Q: What does DFT (r2SCAN) give for Ti<sub>2</sub>AgCu (P4mm)?
A: The density of states at the Fermi level is 0.582 states/eV per atom and the mean Fermi velocity is 3.834 10⁵ m/s.

Q: What does PET-OMAD-S (machine-learned potential) give for InAlBN<sub>3</sub> (P3m1)?
A: The lowest optical phonon at the zone centre (negative if imaginary) is 103.8 cm⁻¹.